* AuIn2Sb2 [C2/c]: PBEsol avg. NN distance at the In site (4 neighbors) 2.915 angstrom
* rhombohedral LaScAl2O6 [R32]: HSE06 calculated direct band gap 5.702 eV
* trigonal ordered Cd0.5Hg0.5S0.5Se0.5 [P3m1], -3% biaxial (0001) strain at constant perpendicular cell length: PET-OMAD-S (machine-learned potential) (remark: without LO-TO splitting) ω_max(Γ) 282 cm⁻¹
* tetragonal InGa2B2As5 [I-4m2]: PBE+D3(BJ) average volume per atom 19.9 Å3/atom